crystal; space group; functional; result; experiment
CuI-V; -; HSE06 hybrid DFT; calculated electronic band gap 2.9 eV; CuI (sphalerite, F-43m): band gap = 2.95 eV (298 K, direct)
Li3TlHgTe3; Pmm2; r2SCAN+rVV10; magnetization M 0.0 μ_B/atom; -
TiCuBe2; Fm-3m, #225; r2SCAN+rVV10; E_f -0.1 eV atom⁻¹; -
TaPdSi; Pnma, #62; r2SCAN meta-GGA; mean atomic volume 15 Å^3/atom; -
KCu2BeS3; Pmm2; r2SCAN meta-GGA; "ρ_ph(300 K) along the best-conducting direction (r2SCAN) 55.28 μΩ-cm; resistivity anisotropy ρ_max/ρ_min (r2SCAN) 45.82; ρ_ph(77 K) from Ziman's formula with r2SCAN 16.63 μΩ-cm; phonon-limited TCR at room temperature 0.37 % per K; τ_Drude (300 K, r2SCAN) 10.9 fs; ħω_p (r²SCAN) 2.10 eV"; -
B2 TiFe; -; r2SCAN, from the optical spectrum; ħω_p (Drude) 3.72 eV; -
Ca2NiRhN2; Pmmm, #47; phonons alone in r2SCAN, at 300 K; electronic mean free path ℓ at room temperature calculated with r²SCAN 22.1 nm; -
AgGaSiSe4; I-4, #82; at 0 K, r2SCAN; "maximum clamped Pockels coefficient r^S 4.56 pm/V; maximum clamped electro-optic figure of merit n³r 81.0 pm/V; best-direction ratio of clamped n³r to the dielectric constant along the field 8.63 pm/V"; -
fergusonite YNbO4; -; a calculation of effective masses (r2SCAN on HSE06's structure, without spin-orbit coupling); abs(E_v↑ − E_v↓) 0.00 eV; -
Sr3Sn2GeTe6; Pm, #6; r2SCAN+rVV10; "D_calc 5.29 g/cm3; energy above the convex hull of competing phases 45 meV/atom; energy of cohesion 3.74 eV atom⁻¹"; -
Lu2HgO2Br4; C2/m, #12; r2SCAN meta-GGA; "highest zone-centre vibrational wavenumber excluding the longitudinal-optical (LO) shift 567 cm-1; position of the strongest Raman peak between 120 and 400 cm⁻¹ 190 cm-1; absolute Raman efficiency of the dominant line in the 120–400 cm⁻¹ window 594.4 10⁻⁹ per cm and steradian; total Raman scattering efficiency in the 120–400 cm⁻¹ range (excluding LO modes) 633.2 10⁻⁹ per cm and steradian; integrated intensity of the strongest Raman peak between 120 and 400 cm⁻¹ relative to the whole spectrum 56 %"; -
RbIrS2; R3m, #160; r2SCAN meta-GGA; mean atomic volume 21 Å^3/atom; -